Q: What does DFT (PBEsol) give for MoPAs [Cm]?
A: The ΔEf is -0.44 eV atom⁻¹.

Q: What does optB86b-vdW give for Ta6C2N [P312] (+1.5% biaxial strain in the (0001) plane)?
A: The density of electronic states g(E) within roughly 0.2 eV on either side of the Fermi level is 0.337 states/eV per atom.

Task: estimate the rigid-ion Morse (force field) result for Li2MgZrO4 [I-4m2] (+1.6% uniaxial strain along [001], other dimensions held) (remark: without LO-TO splitting).
Answer: maximum zone-center phonon frequency (no LO-TO splitting) 825 1/cm

Q: What does EAM (force field) give for Pd2AuAg [Pmm2] (remark: without LO-TO splitting)?
A: The maximum zone-center phonon frequency (no LO-TO splitting) is 182 1/cm.

Q: What does DFT (PBEsol) give for Sr2TiSnO6 [P4/mmm] (+2.25% shear strain between [001] and [100]) (remark: doubtful)?
A: The hole effective mass (harmonic mean over directions) is 1.109 m0.

Task: estimate the PET-OMat-S (machine-learned potential) result for Ga2PAs [P3m1] (-3% biaxial strain in the (10-10) plane).
Answer: strain-induced change in total energy 18.98 meV per atom and ⟨σ∥⟩ (tension positive) -4.712 GPa

Q: What does DFT (PBE) give for SnSi7C8 [Cm] (-4.5% uniaxial strain along [001], other dimensions held)?
A: The mean nearest-neighbor separation is 1.872 Å, the shortest Si–neighbor distance in the first coordination shell is 1.799 Å and the maximum distance from Si to its first-shell neighbors is 1.961 Å.

Q: What does SevenNet-l3i5+D3(BJ) (machine-learned potential) give for CsRb5Au2Ge8 [Pmm2] (-2.4% biaxial strain in the (001) plane)?
A: The cell volume per atom is 31.4 Å3/atom.

Q: What does HSE06@PBE give for an ultrathin sheet of Ge2TeSe?
A: The calculated smallest direct gap is 1.198 eV.

Q: What does r2SCAN meta-GGA give for LiSbSe2 [Fddd]?
A: The cell volume per atom is 23.1 Å3/atom.

Task: estimate the DFT-LDA result for SnGe [R-3m] (+1% biaxial strain in the (0001) plane).
Answer: density of electronic states g(E) within roughly 0.2 eV on either side of the Fermi level 0.143 states/eV per atom, strain-induced change in total energy 1.908 meV per atom and ⟨σ∥⟩ (tension positive) 1.058 GPa

Task: estimate the DFT (PBE) result for KNbH3 [Pm-3m].
Answer: ΔEf 0.23 eV atom⁻¹